Computed values

r2SCAN meta-GGA gives La2Zn3Al (Fmmm) a lanthanum 5d occupation number per atom of 2.6, a La 5d-band center vs. E$_{F}$ (occupied states) of -1.75 eV, a lanthanum 4f occupation number per atom of 0.1, a La 4f-band center vs. E$_{F}$ (occupied states) of -1.15 eV, a zinc 3d occupation number per atom of 9.9 and a Zn 3d-band center vs. E$_{F}$ (occupied states) of -7.19 eV.
HSE06 hybrid DFT predicts that Ti3V2O9 (C2/c) has a theoretical smallest direct gap of 2.32 eV.